Simulation summary

O-deficient site (V_O) with 2 H added, close to the a-La2O3/a-SiO2 interface, in the amorphous La2O3, 0.5 Å away from interface 1 by DFT-HSE06 (remark: one site in one model; its depth differs with its charge; not checked against measurements) → passivation energy gain relative to 2 free H atoms (positive = bound), for charge 0 both with and without the added atoms 5.06 eV, E_bind(2 H) referenced to free atoms, positive for binding, at E_F = E_C of a-La2O3 5.06 eV
hydroxylated monoclinic ZrO2(-111), with 2.3 terminal OH, 2.3 bridging OH and 2.3 H2O per nm², etch step HCl(g) → Cl (on 1 Zr) + H (on 1 O) (HCl splitting its H-Cl bond, starting over Zr and O), 1.33 nm² cell by rev-vdW-DF2//r²SCAN+rVV10 (remark: not checked against measurements) → ΔE_ads prior to reaction (< 0 when bound) -0.33 eV, E(product) − E(separated reactants) -1.32 eV, energy of the same dissociation from the separated reactants to its lowest product found, which may be bonded otherwise than in the equation -1.38 eV
α-GaN, Rh at the Ga position (RhGa), charge +1, spin 1/2, about C1 symmetry, nucleus: N with 3 Ga at 1.94 to 1.99 Å and 1 Rh at 1.98 Å, 1.98 Å from the atom with the most spin by r²SCAN on HSE06 geometries → ¹⁴N nuclear quadrupole coupling constant 1.42 MHz, integrated spin magnetization in the atom's Voronoi volume 0.126 electrons
the reaction HCOOH* → COOH* + H* on Ir(111) precovered with 1.9 (EtCp) per nm², 1.61 nm² cell by harmonic transition-state theory on rev-vdW-DF2 (remark: this method missed its lab check on clean surfaces' barriers; any barrier to entering the layer is left out) → log10(reaction probability per collision from the gas) at 300 °C, site blocking by the layer ignored -3.7
Br-modified hydroxylated m-HfO2(-111) (2.3 terminal + 2.3 bridging OH/nm², 0.8 OH/nm² replaced by Br), recoil ejection of Hf from the surface, kick along the outward normal to the Hf atom, which has 6 Hf-O and 1 Hf-Br bonds to the surface and lies 2.12 Å below the highest atom, 1.31 nm² cell at 0 K, one trajectory after a recoil of 22.12 eV, the departing fragment being the kicked atoms with any ligands that hung on them, less any that have broken away by r²SCAN molecular dynamics → force pulling the departing fragment back at t = 11.8 fs 6.32 eV/Å, force pulling the departing fragment back at t = 22.3 fs 7.48 eV/Å, force pulling the departing fragment back at t = 34.3 fs 7.69 eV/Å, force pulling the departing fragment back at t = 49.3 fs 8.12 eV/Å, force pulling the departing fragment back at t = 67.3 fs 7.49 eV/Å, force pulling the departing fragment back at t = 94.3 fs 5.42 eV/Å
monoclinic Al8Mo3 [C2/m, #12], additional atom of molybdenum, on the Al sublattice, displacing the host Al, monoclinic cell with β = 101° by PBEsol + dilute-defect thermodynamics (remark: not checked against measurements) → effective defect formation energy in the stoichiometric compound at low temperature 5.45 eV
pristine wurtzite ZnO(10-10), Zr atom (in C6H18N3Zr; bonded to 3 N, and to 2 O of the surface) of the adsorbed product of the step Zr(NMe2)4 → Zr(NMe2)3* + NMe2*, adsorbed at a surface density of 0.75 × 10¹⁴ per cm² by r²SCAN on r²SCAN+rVV10 geometries (remark: the product may have lower forms) → Bader effective charge of zirconium in the ground state 2.44 e, q_Bader(Zr) with the core hole (hole charge included) 2.35 e, number of electrons gained by the adsorbate on core-hole formation from Bader analysis, which overestimates the charge transfer 0.45
argutite (GeO2), Cu at the Ge position (CuGe), charge +1, spin 2, about C2v symmetry, nucleus: O with 2 Ge at 1.83 to 1.87 Å and 1 Cu at 1.90 Å, 1.9 Å from the atom with the most spin, mean of 2 alike by DFT-HSE06 → a_iso(¹⁷O) -16.7 MHz, ¹⁷O anisotropic HFCC A_aniso (A∥ = A_iso + 2A_aniso) -7.39 MHz, e²qQ/h for ¹⁷O 8.78 MHz, quadrupole asymmetry parameter 0.11, integrated spin magnetization in the atom's Voronoi volume 0.167 electrons, PAW-sphere s spin population of the atom 0.009 electrons